compound, symmetry, system, theory, remark, result
zinc blende AlN co-doped with 12.5% Sr and 12.5% Si on the cation sites, -, "zero stress, one Al36Sr6Si6N48 special quasirandom structure (SQS)", r2SCAN meta-GGA, not checked against measurements, lattice parameter a 4.483 Å
β-gallia, -, "interstitial P atom (P_i), q = +5, defect density 1×10²⁰ cm⁻³, without phonon-carrier scattering", r2SCAN + T-matrix and Boltzmann transport, "this method missed its lab check on dopants that give free carriers; the defect's scattering is probably a little low; rough, as a distortion around the defect is nearly unstable", "avg. phonon-defect scattering rate (ΔIFC only, f = 1.5 THz) 100 ns⁻¹; avg. phonon-defect scattering rate (ΔIFC only, f = 2 THz) 170 ns⁻¹; avg. phonon-defect scattering rate (ΔIFC only, f = 3 THz) 370 ns⁻¹; avg. phonon-defect scattering rate (ΔIFC only, f = 4 THz) 260 ns⁻¹; avg. phonon-defect scattering rate (ΔIFC only, f = 6 THz) 250 ns⁻¹"
AsH3* on m-HfO2(001) fluorinated with 7.6 bridging F per nm², -, "molecular adsorption, coverage 0.95 nm⁻²", r2SCAN+rVV10, "not checked against measurements; one of several forms of this termination; the surface is metastable, as it has a lower form", "adsorption energy, negative when adsorption is favourable -0.74 eV"
W on Hf's site near the interface of amorphous HfO2 on monolayer WSe2, -, "5.9 Å into the amorphous HfO2 from interface 1, at a site bonded to 7 O, Fermi level at the VBM of monolayer WSe2, against bcc W and hcp Hf", HISS, one site in one model; not converged with the cell's size; a hybrid's energy for a metal is a doubtful reference; not checked against measurements, defect formation energy E_f for q = -1 8.77 eV
otherwise hydrogen-terminated Si(110) surface, -, "band of the Si-Cl stretch of Cl bonded to Si (mixed with the motion of the slab's own bonds; one mode per cell) at the reacting site after the step GaCl3(g) → GaCl2* + Cl* (at two bonded surface atoms (bare Si and bare Si)), slab model with a cell area of 1.3 nm²", r2SCAN+rVV10, the product may have lower forms, ν̃_harm 511 cm-1; harmonic vibrational frequency upon H-to-D isotopic substitution 511 cm-1
ordered Hf0.5Zr0.5O2, Pc, "Y–C defect pair (Y_Hf–C_O), polar orthorhombic phase, Hf and Zr in alternate (001) planes, charge 0, spin 1/2, on the O site with 2 Hf and 2 Zr at a mean 2.19 Å, about C1 symmetry, nucleus: O with 2 Zr at 1.99 to 2.15 Å and 1 Y at 2.25 Å, 2.62 Å from the atom with the most spin", r2SCAN on HSE06 geometries, this charge is never the stable one, spin-up minus spin-down electron count in the atom's Voronoi cell 0.036 electrons
"Ti-doped 4H-SiC (P6₃mc, 1.56% of Si sites substituted, 7.6×10²⁰ cm⁻³)", -, "charge-neutral periodic doping, quasicubic site bonded to 4 carbon atoms, cell fixed to the undoped r2SCAN lattice, dopant site symmetry 3m, no spin-orbit interaction", HSE06 on r2SCAN geometries, not checked against measurements, calculated band gap Eg of the undoped host 3.136 eV
"O-covered Pd(111) at a coverage of 3.8 O atoms/nm², starting from the clean surface", -, "reaction 1/2 O2(g) → O(surface), in-plane supercell area: 0.79 nm2", RPBE//r2SCAN+rVV10, r2SCAN+rVV10 missed its lab check; its electronic state is in doubt; r2SCAN+rVV10's magnetism here may be an artefact, "integral reaction energy at this coverage, averaged from zero coverage -0.87 eV; ΔEr averaged over the coverage interval starting at 1.3 nm⁻² and ending at this coverage -0.89 eV"
gallium(III) phosphide, -, "H–vacancy defect pair (H_i–v_P), charge +1, spin 1/2, about Cs symmetry, nucleus: Ga with 4 P at 2.36 to 2.38 Å, 3.87 Å from the atom with the most spin, mean of 2 alike", HSE06 hybrid DFT, this charge is never the stable one; the isotropic part lacks core polarization, ⁶⁹Ga principal hyperfine coupling constant (smallest in magnitude) 68.3 MHz; gallium-69 hyperfine parameter along the principal axis of second-strongest coupling 69.6 MHz; ⁶⁹Ga principal hyperfine coupling constant (largest in magnitude) 79.6 MHz
4H-SiC, P63mc, "Ge on Si's site next to a vacancy of Si, on the hexagonal site of Si and the hexagonal site of Si, net spin 3 μB at charge -1 and 2 μB at charge -2, in a metastable form at charge -2", r2SCAN meta-GGA, "the spin is unsure; the pair isn't bound at some charges; such barriers missed their lab check, and real ones can be far lower", "Marcus barrier for conduction-band electron capture by the -1 charge state 0.05 eV; Marcus-theory energy barrier to hole capture, initial charge -2 2.49 eV"
amorphous phase of In-Ga-Zn-O with 2:1:2 cation stoichiometry, -, "In atom (neighbours O at 2.11, 2.15, 2.23, 2.23, 2.29 and 2.36 Å; nearest metal Ga at 3.15 Å; 3.82 Å from the defect) at an O vacancy (charge +2; the missing O was bonded to 1 In, 1 Ga and 1 Zn; nearest metals Ga at 1.9 Å, Zn at 2.0 Å, In at 2.6 Å, Ga at 3.3 Å and Ga at 3.3 Å)", HSE06 ΔSCF on r2SCAN geometries, "not checked against measurements; a learned potential made the glass; includes a lasting rearrangement of the glass; without the cell's charged background, about 0.2 eV higher per unit of positive charge", In 3d BE shift vs. mean In BE of the defect-free film 0.32 eV
Au atom dissolved interstitially in amorphous Al2O3, -, "charge state +3, EF at midgap, averaged over the lowest-energy site of each cell", PBEsol on r2SCAN geometries, not checked against measurements; a learned potential made the glass, dissolution energy relative to bulk Au 6.02 eV; formation energy with μ_Au set to the energy of an isolated Au atom 2.29 eV
gallium(III) nitride, -, "Ca–As defect pair (Ca_Ga–As_N), charge +2, spin 1/2, about C1 symmetry, nucleus: Ca with 6 N at 2.17 to 2.65 Å and 2 Ga at 2.55 to 2.66 Å, part of the defect, 2.76 Å from the atom with the most spin", HSE06 hybrid DFT, -, ⁴³Ca nuclear quadrupole coupling constant 3.37 MHz; η_EFG 0.86; spin-up minus spin-down electron count in the atom's Voronoi cell 0.018 electrons; s contribution to the site's PAW-sphere spin magnetisation 0.002 electrons; integrated d spin density inside the atomic PAW sphere 0.009 electrons
reaction Hf(CH3O)(MeCp)2(CH3)* + H* → Hf(CH3O)(MeCp)2* + CH4* on Hf/N-terminated HfN(100), -, -, harmonic transition-state theory on r2SCAN+rVV10//rev-vdW-DF2, "the same calculation in rev-vdW-DF2 missed its lab check on barriers; the barrier may be far too high, as the path may not begin at the reactant's lowest pose", "log10 of the forward rate constant in s⁻¹ at 200 °C, per site at unit coverages -15.2; log10 of the forward rate constant in s⁻¹ at 300 °C, per site at unit coverages -10.5; log10 of the forward rate constant in s⁻¹ at 400 °C, per site at unit coverages -7.3; log10 of the backward rate constant in site⁻¹ s⁻¹ at 300 °C and unit coverages -7.8"
SiHCl3 on Co/Si-terminated CoSi(100) with preadsorbed Cp (1.9 nm⁻²), -, periodic surface cell of 1.56 square nanometres, optB88-vdW//rev-vdW-DF2, the same calculation in rev-vdW-DF2 missed its lab check on clean surfaces; a pose with a barely broken bond is lower; an adsorbed state may be short-lived; it may split as it lands; the clean surface's cell may differ in width; it binds differently on the clean surface, adsorption energy penalty vs. the clean surface (positive = weaker binding) 0.40 eV
"elementary step Si2H6* → SiH3SiH2* + H* on the F-precovered (5.1 per nm²) Si-terminated PtSi(011) surface, axes b < a < c", -, periodic surface cell of 1.58 square nanometres, RPBE//rev-vdW-DF2, "it may split as it lands; the reactant is unbound in this method, so this means little", activation energy from the adsorbed reactant 0.49 eV
magnesia, -, "Ti–Li defect pair (Ti_Mg–Li_Mg), charge 0, spin 1/2, about Cs symmetry, nucleus: O with 1 Ti at 2.09 Å and 5 Mg at 2.12 to 2.13 Å, 2.09 Å from the atom with the most spin, mean of 2 alike", HSE06 hybrid DFT, -, "isotropic ¹⁷O HFCC 0.90 MHz; axial component of the ¹⁷O hyperfine tensor, (A∥ − A_iso)/2 -3.95 MHz; ¹⁷O quadrupole coupling constant 0.81 MHz; η_EFG 0.70; spin-up minus spin-down electron count in the atom's Voronoi cell 0.027 electrons; integrated p spin density inside the atomic PAW sphere 0.009 electrons"
"(Al, Ta) co-doped SrZrO3 perovskite (1 Al and 1 Ta on Zr sites per 8 f.u.)", -, "lowest-energy arrangement identified, zero stress, space group P-1", DD-PBE0 on r2SCAN+rVV10 geometries, not checked against measurements, calculated band gap 5.21 eV
near-interfacial O_i defect in the a-HfO2/single-layer MoS2 heterostructure, -, "0.0 Å into the monolayer MoS2 from interface 2, bonded to 1 Hf + 1 S at charge 0, bonded to 1 Hf + 1 S at charge -2", TASK, one site in one model; shallow levels aren't counted; includes a wider rearrangement of the stack, thermodynamically stable charge state over the entire 1L-MoS2 band gap 0.00 e
rutile stannic oxide, -, "Zn at the Sn position (Zn_Sn), charge +2, spin 2, about C2v symmetry, nucleus: O with 1 Zn at 2.08 Å and 2 Sn at 2.19 Å, 2.9 Å from the atom with the most spin, mean of 2 alike", HSE06 hybrid DFT, "a lower, rearranged state exists", "isotropic ¹⁷O HFCC -13.0 MHz; axial component of the ¹⁷O hyperfine tensor, (A∥ − A_iso)/2 -32.5 MHz; ¹⁷O quadrupole coupling constant -13.5 MHz; η_EFG 0.04; spin-up minus spin-down electron count in the atom's Voronoi cell 0.907 electrons; s contribution to the site's PAW-sphere spin magnetisation 0.013 electrons"
orthorhombic SBT, Cmc2_1, Ca at the Sr position (Ca_Sr), DD-RSH-CAM, a further charge may be stable, only stable charge state 0.00 e
pristine Rh(111), -, "ordered monolayer of the alcohol C8H18O (R-OH → RO* + ½ H2, R = octyl), packing density 4.02 molecules/nm², 1 per supercell", rev-vdW-DF2, this kind of calculation missed its lab check; such changes were mostly too negative, work function shift relative to the uncoated surface -2.03 eV
the aqueous cleavage of the Cd-S bond of Cd(OH)(H2O)2-SH (a cluster model of CdS) by HF, -, "3 further explicit waters, etchant at 1 mol/L, a path on which the metal first binds the new group", B3LYP-D4/C-PCM, "this method missed its lab check; the metal has fewer neighbors than in many solids, so may react far more easily than its film; the metal may hold too few waters; ωB97M-V's barriers on metals are below measured ones", G(top) − G(bottom) at 25 °C for the two points that set the ωB97M-V barrier 62.9 kJ/mol
"InGaZnO4 (amorphous, surface OH: 6.9 nm⁻²)", -, "band of the Ga-O stretch of O bonded to Ga and Si (mixed with the Si-O stretch of O bonded to Ga and Si; 2 modes per cell) at the reacting site after the step O-H* + O-SiH3* → (O)2SiH2* + H2 (earlier: SiH3(NiPr2) binds at O-H and loses NiPr2 as HNiPr2), slab model with a cell area of 1.2 nm²", rev-vdW-DF2, "one small patch, and a learned potential made the glass; the product may have lower forms", average interatomic distance in the bonds that stretch 1.813 Å
otherwise clean InN(10-10), -, "reaction Al(CH3)3(g) + NH2* → NH(Al(CH3)2)* + CH4(g) (exchange with a surface group; the two bonds swap partners) at a surface In atom, a neighbouring N bears H, 1.61 nm² cell", transition-state theory on rev-vdW-DF2//r2SCAN+rVV10, not checked against measurements; the surface rearranged as it relaxed, "common logarithm of the barrier-crossing frequency per free site, in s⁻¹, from the gas at 1 Torr and 700 °C 4.3; log10[k(400 °C)/s⁻¹], starting from the adsorbed state 3.3; log10[k(550 °C)/s⁻¹], starting from the adsorbed state 5.1; log10[k(700 °C)/s⁻¹], starting from the adsorbed state 6.4"
O2* → 2 O* over amidinate-covered Ir(111) at a Me-amd density of 2.5 nm⁻², -, "1.61 nm² cell, Me-amd: N,N'-dimethylacetamidinate", optB88-vdW//rev-vdW-DF2, the same calculation in rev-vdW-DF2 missed its lab check on clean surfaces' barriers, reverse Ea relative to isolated adsorbed products 2.13 eV
hydroxylated (101) face of α-cristobalite SiO2 with 4.9 OH nm⁻² present as single silanols, -, "band of the Mo-H stretch of MoH bonded to three Cl and O (one mode per cell) at the reacting site after the step O-MoCl4* + SiH4 → O-MoHCl3* + SiH3Cl (earlier: MoCl5 binds at O-H and loses Cl as HCl), slab model with a cell area of 1.6 nm²", r2SCAN+rVV10, such values missed their lab check in r2SCAN+rVV10; noisy force constants; the product may have lower forms, ν̃_harm 1993 cm-1; 0→1 transition wavenumber (Morse oscillator estimate) 1928 cm-1; harmonic vibrational frequency upon H-to-D isotopic substitution 1418 cm-1
the reaction SiH3Cl* → SiH2Cl* + H* on Si-terminated MnP-type RhSi(011) (axes b < a < c) precovered with 10.1 F per nm², -, 1.58 nm² cell, harmonic transition-state theory on RPBE//rev-vdW-DF2, "the surface itself rearranges; the layer rearranges into a lower form than its reference; an adsorbed state may be short-lived; the layer has a lower arrangement that the search missed; the saddle has no imaginary mode on a rigid slab; counts from the reactant's rearranged layer; may include a further rebuilding of the surface; the saddle is mainly another motion than the bond's breaking; the reactant is unbound in this method, so this means little", base-10 logarithm of the forward reaction rate constant in s⁻¹ at 200 °C 8.7; base-10 logarithm of the forward reaction rate constant in s⁻¹ at 300 °C 9.2; base-10 logarithm of the forward reaction rate constant in s⁻¹ at 400 °C 9.5
the Pd3Si-terminated Fe2P-type Pd2Si(0001) / 7 atomic planes of Ta-terminated rock-salt TaN(111) / Pd3Si-terminated Fe2P-type Pd2Si(0001) junction, -, "listed from the bottom up, matched at 1:4:1 surface cells, strained by up to 2.7%, each crystal's close-packed rows turned from the last one's by 9° then 9°, the two leads aligned", RPBE, the same calculation in r2SCAN missed its lab check; an idealized interface; a layer is distorted or partly rebuilt; a lower structure may exist, "lower-interface work of adhesion, Pd2Si/TaN 3.42 J/m^2; W_adh of the upper Pd2Si on TaN 3.42 J/m^2"
the sublimation La2(C2H12B2N)6(s) → La2(C2H12B2N)6(g) (C2H12B2N has SMILES [BH3-][N+]([BH3-])(C)C), -, "molecular crystal, space group Pna21, 4 formula units per primitive cell, hypothetical packing copied from the Y analogue", r2SCAN+rVV10//rev-vdW-DF2, the same calculation in rev-vdW-DF2 missed its lab check on differences between like compounds, "static energy of sublimation ΔE_sub, phonons and molecular vibrations excluded 167.8 kJ/mol; ΔH_sub(298 K) estimated as ΔE_static − 2RT 162.8 kJ/mol"
hydrogenated amorphous silicon-carbon alloy (a-SiC:H) with 42 at.% H (model composition Si40C44H60), -, "reaction Si-CH3 + H2S → Si-SH + CH4 of one molecule with one Si-CH3 bond, for one 1.85 Å bond chosen for a low-energy transition state, attacked Si bonded to 4 C, leaving C bonded to 3 H and 1 Si at 105°, 111° and 116° to that bond", r2SCAN on r2SCAN+rVV10 geometries, not checked against measurements; the glass is a bond-switching model, insertion energy of the intact molecule from the gas phase to a site beside the bond in the empty glass 0.47 eV
the reaction SiI2N(C(CH3)(NCH3))(CH3)* → SiIN(C(CH3)(NCH3))(CH3)* + I* on Ni/Si-terminated NiSi(010) (axes b < a < c), -, -, harmonic transition-state theory on optB88-vdW//rev-vdW-DF2, the same calculation in rev-vdW-DF2 missed its lab check on barriers, base-10 logarithm of the forward reaction rate constant in s⁻¹ at 200 °C 12.1; base-10 logarithm of the forward reaction rate constant in s⁻¹ at 300 °C 12.2; base-10 logarithm of the forward reaction rate constant in s⁻¹ at 400 °C 12.2; log10 of the backward rate constant in site⁻¹ s⁻¹ at 300 °C and unit coverages 6.9